Sc2Ag4In (space group R-3m); r2SCAN meta-GGA; worst-axis resistivity scaling figure of merit ρ0 × λ 16.3 ×10⁻¹⁶ Ω m²
BaAgInBi2 (space group I-4m2); r2SCAN+rVV10; worst-axis resistivity scaling figure of merit ρ0 × λ 200 ×10⁻¹⁶ Ω m²
Al4Ni15Mo (space group P4/mmm, no. 123); r2SCAN meta-GGA; worst-axis resistivity scaling figure of merit ρ0 × λ 76.5 ×10⁻¹⁶ Ω m²; spin polarisation of the current 14 %
AuMgSr (space group Pnma, no. 62); r2SCAN meta-GGA; worst-axis resistivity scaling figure of merit ρ0 × λ 26.3 ×10⁻¹⁶ Ω m²
CuCo (space group P3m1, no. 156); r2SCAN meta-GGA; worst-axis resistivity scaling figure of merit ρ0 × λ 14.0 ×10⁻¹⁶ Ω m²; spin polarisation of the current 63 %
Al9Au4La11 (space group Cmmm, no. 65); r2SCAN meta-GGA; worst-axis resistivity scaling figure of merit ρ0 × λ 60.4 ×10⁻¹⁶ Ω m²
NiCu (space group P-6m2); r2SCAN meta-GGA; worst-axis resistivity scaling figure of merit ρ0 × λ 10.5 ×10⁻¹⁶ Ω m²
Ca2LaGe4 (space group Immm); r2SCAN meta-GGA; worst-axis resistivity scaling figure of merit ρ0 × λ 30.5 ×10⁻¹⁶ Ω m²
PdCu2 (space group C2/m); r2SCAN meta-GGA; worst-axis resistivity scaling figure of merit ρ0 × λ 11.5 ×10⁻¹⁶ Ω m²
Ir4Ru4Fe (space group I4/mmm, no. 139); r2SCAN meta-GGA; worst-axis resistivity scaling figure of merit ρ0 × λ 9.12 ×10⁻¹⁶ Ω m²; spin polarisation of the current -6 %
Cu2Pd5Ti (space group I4/mmm, no. 139); r2SCAN meta-GGA; worst-axis resistivity scaling figure of merit ρ0 × λ 36.9 ×10⁻¹⁶ Ω m²
ZrAu2Zn (space group Pmmn); r2SCAN meta-GGA; worst-axis resistivity scaling figure of merit ρ0 × λ 14.1 ×10⁻¹⁶ Ω m²
PuSe (space group R-3m, no. 166); r2SCAN meta-GGA; worst-axis resistivity scaling figure of merit ρ0 × λ 164 ×10⁻¹⁶ Ω m²
Bi2PbCs3 (space group Ibam, no. 72); r2SCAN+rVV10; worst-axis resistivity scaling figure of merit ρ0 × λ 480 ×10⁻¹⁶ Ω m²
Ga3Zr5Hf (space group P63/mcm, no. 193); r2SCAN meta-GGA; worst-axis resistivity scaling figure of merit ρ0 × λ 20.4 ×10⁻¹⁶ Ω m²
RuBi2LaO8 (space group Cmmm, no. 65); r2SCAN meta-GGA; worst-axis resistivity scaling figure of merit ρ0 × λ 49.6 ×10⁻¹⁶ Ω m²
RhDyGe2 (space group Immm, no. 71); r2SCAN meta-GGA; worst-axis resistivity scaling figure of merit ρ0 × λ 69.3 ×10⁻¹⁶ Ω m²
Pd4TiZr2P4 (space group Pm, no. 6); r2SCAN meta-GGA; worst-axis resistivity scaling figure of merit ρ0 × λ 228 ×10⁻¹⁶ Ω m²
Ti3Ir2Au3 (space group P-62m); r2SCAN meta-GGA; worst-axis resistivity scaling figure of merit ρ0 × λ 28.1 ×10⁻¹⁶ Ω m²
Y2Mg15Zn2 (space group R-3m); r2SCAN meta-GGA; worst-axis resistivity scaling figure of merit ρ0 × λ 26.3 ×10⁻¹⁶ Ω m²
Mg2Ru2Si (space group P4/mbm); r2SCAN meta-GGA; worst-axis resistivity scaling figure of merit ρ0 × λ 20.3 ×10⁻¹⁶ Ω m²
Sn4Pd2Rh2La3 (space group Immm, no. 71); r2SCAN meta-GGA; worst-axis resistivity scaling figure of merit ρ0 × λ 37.0 ×10⁻¹⁶ Ω m²
Sr2PdGe2 (space group C2/m); r2SCAN meta-GGA; worst-axis resistivity scaling figure of merit ρ0 × λ 108 ×10⁻¹⁶ Ω m²
Ir4FeV5 (space group P4/mmm, no. 123); r2SCAN meta-GGA; worst-axis resistivity scaling figure of merit ρ0 × λ 26.3 ×10⁻¹⁶ Ω m²; spin polarisation of the current -5 %
AlNi2Si3 (space group C2221, no. 20); r2SCAN meta-GGA; worst-axis resistivity scaling figure of merit ρ0 × λ 32.5 ×10⁻¹⁶ Ω m²
Sn2ScLa2 (space group P4/mbm, no. 127); r2SCAN meta-GGA; worst-axis resistivity scaling figure of merit ρ0 × λ 58.7 ×10⁻¹⁶ Ω m²; spin polarisation of the current 14 %
Cu2Rh3Ba (space group P6/mmm, no. 191); r2SCAN meta-GGA; worst-axis resistivity scaling figure of merit ρ0 × λ 23.1 ×10⁻¹⁶ Ω m²
Cu4La2Ge3Si (space group P-4m2, no. 115); r2SCAN meta-GGA; worst-axis resistivity scaling figure of merit ρ0 × λ 23.6 ×10⁻¹⁶ Ω m²
NiYTe2 (space group P2/m, no. 10); r2SCAN+rVV10; worst-axis resistivity scaling figure of merit ρ0 × λ 39.7 ×10⁻¹⁶ Ω m²
GaIn5Mg6 (space group Cmmm, no. 65); r2SCAN meta-GGA; worst-axis resistivity scaling figure of merit ρ0 × λ 9.71 ×10⁻¹⁶ Ω m²
ZrMg3Sc4 (space group P4/mmm, no. 123); r2SCAN meta-GGA; worst-axis resistivity scaling figure of merit ρ0 × λ 46.7 ×10⁻¹⁶ Ω m²
Bi4Ti3Ca (space group Fmmm, no. 69); r2SCAN meta-GGA; worst-axis resistivity scaling figure of merit ρ0 × λ 590 ×10⁻¹⁶ Ω m²